NiZnRuTa (Pmmm, no. 47) by HISS -> calculated band gap 0.0 eV